Computed values

ZrCo5 in F-43m (-3.6% [111] uniaxial strain, lateral dimensions fixed) was studied in LDA, where its strain energy equals 17.95 meV per atom and its uniaxial stress σ (positive in tension) equals -14.75 GPa.

Within PET-OMat-S (machine-learned potential), Pd4AuCuSn2 in Pmmm (-4.5% (001) biaxial strain, out-of-plane dimension fixed) is found to have a strain energy of 71.87 meV per atom and an average in-plane normal stress (+ tensile, − compressive) of -17.66 GPa.

Within N12, stannite Cu2ZnGeTe4 (ε_biax = +1% in the (110) plane) is found to have a strain energy of 1.321 meV per atom and an average in-plane normal stress (+ tensile, − compressive) of 0.929 GPa.

Within GFN1-xTB (tight binding), wurtzite indium phosphide in P6_3mc (applied [0001]–[1-100] shear of +1.5%) is found to have a strain energy of 0.380 meV per atom and a shear stress σs of 0.302 GPa.

Within MACE-MPA-0 (machine-learned potential), Hf2PdNi3Al2 in P3m1 (-1.5% uniaxial strain along [11-20], other dimensions held) is found to have a strain energy of 2.639 meV per atom and a uniaxial stress σ (positive in tension) of -3.768 GPa.

Within SevenNet-l3i5 (machine-learned potential), Ta2MoWSi2C6 in Cm (ε_biax = +1.2% in the (001) plane) is found to have a strain energy of 2.751 meV per atom and an average in-plane normal stress (+ tensile, − compressive) of 2.863 GPa.

H4Hg2N2BrCl in Pmm2 (ε_biax = -1.2% in the (001) plane) was studied in PBEsol, where its strain energy equals 0.804 meV per atom and its average in-plane normal stress (+ tensile, − compressive) equals -0.603 GPa.

NbP2 (niobium diphosphide) in C2/m (ε_biax = +3% in the (001) plane) was studied in N12, where its strain energy equals 26.49 meV per atom and its average in-plane normal stress (+ tensile, − compressive) equals 8.894 GPa.

Within PBEsol, Lu2C2N4O in C2/c (ε_biax = -0.5% in the (001) plane) is found to have a strain energy of 0.605 meV per atom and an average in-plane normal stress (+ tensile, − compressive) of -1.212 GPa.

Within r2SCAN, double perovskite tricalcium tungstate (+1.5% (100) biaxial strain, out-of-plane dimension fixed) is found to have a strain energy of 4.979 meV per atom and an average in-plane normal stress (+ tensile, − compressive) of 4.387 GPa.

Ru (ruthenium) (uniaxial strain ∥ [11-20]: -0.75%) was studied in GFN1-xTB (tight binding), where its strain energy equals 0.874 meV per atom and its uniaxial stress σ (positive in tension) equals -2.876 GPa.

Within r2SCAN, tetragonal copper cadmium germanium selenide (ε_biax = -4.5% in the (100) plane) is found to have a strain energy of 21.45 meV per atom and an average in-plane normal stress (+ tensile, − compressive) of -3.310 GPa.